PBE0 predicts that CuAgAl2Se4 in I-4, #82 (-1% equibiaxial strain in (001)) has a calculated E_gap of 2.90 eV.

rev-vdW-DF2 gives ordered TlGaS0.25Se1.75 in P3m1, #156 (2 GPa) a cell volume per atom of 25.8 Å3/atom.